DFT results

Task: estimate the rev-vdW-DF2 result for CrSCl (Pmmn).
Answer: net spin moment 1.00 μB per atom

Task: estimate the HSE06 hybrid DFT result for Ga2SeS (No. 10) (-1% uniaxial strain along [010]).
Answer: theoretical lowest direct band-gap energy E_dir 2.654 eV

Task: estimate the SevenNet-0 (machine-learned potential) result for Ag8CuSn3 (P3m1).
Answer: heat of formation 0.10 eV atom⁻¹

Task: estimate the r2SCAN meta-GGA result for Mg3LuAl2N3O3 (C2/m).
Answer: CBM effective mass 0.29 m₀

Q: What does HSE06 hybrid DFT give for Sn4Ge10SiC (No. 1) (-2.25% biaxial strain in the (001) plane)?
A: The theoretical lowest direct band-gap energy E_dir is 0.174 eV.

Q: What does r2SCAN meta-GGA give for InB3N4 (No. 38)?
A: The volume is 9.8 Å3/atom.

Q: What does WC give for HfTaGe (I4/mmm) (remark: doubtful: it includes the strain energy of another functional's geometry)?
A: The heat of formation is -0.60 eV atom⁻¹.

Q: What does N12 give for Co7Mo6 (No. 166) (at 1.5 GPa)?
A: The net spin moment is 0.13 μB per atom.

Q: What does DFT-LDA give for Pb2CaCs2Te4 (No. 12) (remark: doubtful: it includes the strain energy of another functional's geometry)?
A: The heat of formation is -0.86 eV atom⁻¹.

Q: What does HSE06 hybrid DFT give for zinc-blende GaN (F-43m) (-0.8% uniaxial strain along [110])?
A: The CBM effective mass is 0.20 m₀.
Experimentally, unstrained GaN (zincblende, F-43m) has an electron mass of 0.15 m_e.

Q: What does MACE-MPA-0 (machine-learned potential) give for Sr2SnGeP4 (I-4)?
A: The volume is 26.0 Å3/atom.

Q: What does PET-OMat-S (machine-learned potential) give for Al2CuCoRh2Ti2 (No. 115)?
A: The volume is 13.8 Å3/atom.